{"compound": "cubic diamond (carbon)", "system": "substitutional sodium, neutral charge state, spin magnetic moment 3 μB", "method": "PBEsol (partly with r²SCAN force constants) + T-matrix and Boltzmann transport", "remark": "the same calculation in r2SCAN missed its lab check; leaves out scattering by the defect's spin or reorientation; from a small supercell, whose images affect the defect strongly; rough, as a distortion around the defect is nearly unstable", "critical defect density nc for a 10% loss of lattice thermal conductivity (LTC) at 300 K [per cm³]": 1.8e+18, "critical defect density nc for a 50% loss of lattice thermal conductivity (LTC) at 300 K [per cm³]": 2.2e+19}
{"compound": "BH2OCH(CH2N(CH3)2)(CH3) on Cu(111)", "method": "r²SCAN+rVV10//rev-vdW-DF2", "remark": "the same calculation in rev-vdW-DF2 missed its lab check on binding energies", "harmonic-oscillator adsorption free energy at 10 Pa, 200 °C [eV]": 0.20, "harmonic-oscillator adsorption free energy at 10 Pa, 300 °C [eV]": 0.47, "harmonic-oscillator adsorption free energy at 10 Pa, 400 °C [eV]": 0.73}
{"compound": "CH2F2 adsorbed on bare TiN(100)", "system": "coverage 0.86 per nm², intact", "method": "r²SCAN+rVV10", "remark": "the program warned about an electronic state", "net Bader charge of the adsorbate [e]": -0.05, "work function shift upon adsorption [eV]": -0.55}
{"compound": "amorphous oxide with a metal composition of In:Ga:Zn = 1:1:2", "system": "H atom (neighbours Zn at 1.64 Å (which has 3 O), Ga at 2.02 Å (4 O); nearest O at 2.39 and 2.65 Å) at an O vacancy holding one H (charge -1; as H on metal; the missing O was bonded to 1 In, 1 Ga and 2 Zn; nearest metals In at 1.7 Å, In at 2.1 Å, Zn at 2.2 Å, Ga at 2.7 Å and Zn at 3.2 Å)", "method": "LAK on r²SCAN geometries", "remark": "such values missed their lab check, which had only other elements; a learned potential made the glass; metals trap two of the electrons, and in HSE06 such forms are almost never as stable as charge +1; includes a lasting rearrangement of the glass", "nuclear quadrupole coupling constant C_Q of ²H [MHz]": 0.059, "quadrupolar asymmetry": 0.23}
{"compound": "CN on Rh(111) with 4.0 preadsorbed C atoms per nm²", "system": "slab area 1.01 × 10⁻¹⁴ cm² per cell", "method": "rev-vdW-DF2", "remark": "the layer rearranges into a higher form than its reference, and a lower one may exist", "net Bader charge of the adsorbate [e]": -0.52, "adsorbate-induced work function change [eV]": 0.25, "upper end of the adsorbate's harmonic vibrational spectrum [cm^-1]": 1791}
{"compound": "an isolated pair of neutral Co and Pd atoms", "system": "lowest electronic state found, head-on collision, by centre-of-mass energy", "method": "scalar-relativistic CCSD(T)", "remark": "not checked against measurements; less sure, as one determinant describes the pair poorly", "r_min at 1 eV [Å]": 1.786, "r_min at 3 eV [Å]": 1.681, "r_min at 10 eV [Å]": 1.500}
{"compound": "the aqueous cleavage of the Si-O bond of Si(CH3)(OH)2-OSiH3 (a cluster model of a low-k organosilicate) by HF", "system": "3 further explicit waters, etchant at 1 mol/L, associative path", "method": "ωB97M-V/SMD//B3LYP-D4", "remark": "this method missed its lab check; in ωB97M-V/SMD it lies below a neighboring minimum, so is no barrier from that side", "ΔG‡(TS2, H transfer) measured from the separated reactants at 25 °C [kJ mol⁻¹]": 59.1, "G_rel of the 3rd TS (Si-O bond-breaking step, T = 25 °C, zero at isolated reactants) [kJ mol⁻¹]": 42.8}
{"compound": "gas-phase dissociative ionization e⁻ + SnF4(NCMe) → SnF3(NCMe) + F⁺ + 2 e⁻", "system": "NCMe: acetonitrile", "method": "B2GP-PLYP-D3(BJ)//ωB97X-D3(BJ)", "remark": "not checked against measurements", "0 K thermochemical threshold energy [eV]": 22.14}